Computed values

fcc copper, biaxially strained by -2.4% in the (001) plane by MACE-MPA-0 (machine-learned potential) => strain energy 5.386 meV/atom, mean in-plane stress (negative in compression) -3.280 GPa
stishovite (silica), -2% [110] uniaxial strain by non-SCC DFTB (tight binding) => strain energy 6.336 meV/atom, uniaxial stress (+ tensile, − compressive) -13.92 GPa
B1 sodium fluoride, biaxially strained by -0.5% in the (001) plane by PET-MAD-S 1.6+D3(BJ) (machine-learned potential) => strain energy 0.257 meV/atom, mean in-plane stress (negative in compression) -0.731 GPa
CuAu-ordered InGaP2 in P-4m2, +3% biaxial strain in the (001) plane, other dimensions held by LAK => strain energy 19.54 meV/atom, mean in-plane stress (negative in compression) 4.238 GPa
1T-SSeSn, biaxially strained by +3% in the (0001) plane by PBEsol+D3(BJ) => strain energy 14.93 meV/atom, mean in-plane stress (negative in compression) 3.375 GPa
half-Heusler NiSiTi, +2.4% [001] uniaxial strain by PET-OMat-S (machine-learned potential) => strain energy 5.521 meV/atom, uniaxial stress (+ tensile, − compressive) 5.076 GPa
trigonal ordered Sc0.5In0.5N in P3m1, +3.6% (0001) biaxial strain, out-of-plane dimension fixed by MACE-MPA-0 (machine-learned potential) => strain energy 31.75 meV/atom, mean in-plane stress (negative in compression) 8.556 GPa
wurtzite silicon carbide, biaxially strained by -1% in the (10-10) plane by PET-OMat-S+D3(BJ) (machine-learned potential) => strain energy 3.580 meV/atom, mean in-plane stress (negative in compression) -5.688 GPa
BN in Fmm2, -1.5% biaxial strain in the (010) plane by GFN1-xTB (tight binding) => strain energy 14.62 meV/atom, mean in-plane stress (negative in compression) -17.42 GPa
δ-AuSn, biaxially strained by +3% in the (11-20) plane by PBE (remark: doubtful) => strain energy 9.288 meV/atom
rhombohedral GeSSeSn in R3m, biaxially strained by +3% in the (0001) plane by RPBE => strain energy 10.66 meV/atom, mean in-plane stress (negative in compression) 2.056 GPa
rhombohedral aluminum carbide in R-3m, biaxially strained by +0.5% in the (0001) plane by PET-MAD-S 1.6 (machine-learned potential) => strain energy 0.676 meV/atom, mean in-plane stress (negative in compression) 1.913 GPa
cubic AuIn2 in Fm-3m, +3% (111) biaxial strain, out-of-plane dimension fixed by PBEsol (remark: doubtful) => strain energy 18.15 meV/atom
zinc-blende gallium arsenide in F-43m, +1.5% [001] uniaxial strain by PBE => strain energy 1.269 meV/atom, uniaxial stress (+ tensile, − compressive) 1.147 GPa, harmonic mean of the directional hole effective masses 0.051 m₀; vs expt.: unstrained GaAs (F-43m): hole mass 0.51 m_e (300 K)
tetragonal beryllium sulfate in I-4, +2% (001) biaxial strain, out-of-plane dimension fixed by PBEsol => strain energy 1.205 meV/atom, mean in-plane stress (negative in compression) 1.118 GPa
trigonal CdH2O2 in P-3m1, biaxially strained by +1% in the (0001) plane by PBEsol+D3 => strain energy 0.917 meV/atom, mean in-plane stress (negative in compression) 1.536 GPa
D022 TiAl3 in I4/mmm, +1.6% uniaxial strain along [001] by PET-MAD-S 1.6 (machine-learned potential) => strain energy 2.308 meV/atom, uniaxial stress (+ tensile, − compressive) 2.987 GPa
trigonal ordered In0.5Al0.5N in P3m1, +1.6% (0001) biaxial strain, out-of-plane dimension fixed by AM05 => strain energy 7.181 meV/atom, mean in-plane stress (negative in compression) 5.248 GPa
shandite-type Ni3S2Sn2 in R-3m, biaxially strained by -0.75% in the (0001) plane by PET-OMat-S (machine-learned potential) => strain energy 0.686 meV/atom, mean in-plane stress (negative in compression) -0.899 GPa
fcc Ir in Fm-3m, +5.4% shear strain between [001] and [110] by SevenNet-l3i5 (machine-learned potential) => strain energy 21.55 meV/atom, shearing stress 8.775 GPa
zinc-blende InP in F-43m, +2% biaxial strain in the (111) plane by PBEsol => strain energy 8.467 meV/atom, mean in-plane stress (negative in compression) 2.613 GPa, harmonic mean of the directional hole effective masses 0.093 m₀; vs expt.: unstrained InP (F-43m): hole mass 0.64 m_e (weighted average)
tetragonal ordered Ga0.5Al0.5N in P4/mmm, -0.75% [110] uniaxial strain by revPBE+D3(BJ) => strain energy 0.520 meV/atom, uniaxial stress (+ tensile, − compressive) -2.560 GPa
tetragonal ordered AlP0.5As0.5 in P-4m2, biaxially strained by +4.5% in the (001) plane by LDA => strain energy 30.23 meV/atom, mean in-plane stress (negative in compression) 4.868 GPa
tetragonal rutile tin dioxide, biaxially strained by +3% in the (001) plane by rigid-ion Morse (force field) => strain energy 25.83 meV/atom, mean in-plane stress (negative in compression) 10.96 GPa
LiBaF3 in Pm-3m, +1% uniaxial strain along [001] by PET-OMat-S (machine-learned potential) => strain energy 0.371 meV/atom, uniaxial stress (+ tensile, − compressive) 0.893 GPa
trigonal ordered Mg0.5Zn0.5O in P3m1, +1.5% (0001) biaxial strain, out-of-plane dimension fixed by LDA => strain energy 5.340 meV/atom, mean in-plane stress (negative in compression) 4.720 GPa
tetragonal PbTiO3 in P4mm, +2% biaxial strain in the (001) plane by SevenNet-l3i5+D3(BJ) (machine-learned potential) => strain energy 4.948 meV/atom, mean in-plane stress (negative in compression) 3.395 GPa
cubic HfPtSi in F-43m, biaxially strained by +1.5% in the (111) plane by RPBE => strain energy 7.316 meV/atom, mean in-plane stress (negative in compression) 4.009 GPa
fluorite-type strontium chloride, biaxially strained by +1% in the (110) plane by PBEsol => strain energy 0.777 meV/atom, mean in-plane stress (negative in compression) 0.539 GPa
rock-salt SrTe in Fm-3m, +3.6% biaxial strain in the (111) plane, other dimensions held by PBEsol => strain energy 21.71 meV/atom, mean in-plane stress (negative in compression) 2.520 GPa
cubic carbon in Fd-3m, +1.6% [001] uniaxial strain by MEAM (force field) => strain energy 1.787 meV/atom, uniaxial stress (+ tensile, − compressive) 6.423 GPa
B1 hafnium nitride, +2.4% (110) biaxial strain, out-of-plane dimension fixed by PET-MAD-S 1.6 (machine-learned potential) => strain energy 21.43 meV/atom, mean in-plane stress (negative in compression) 11.64 GPa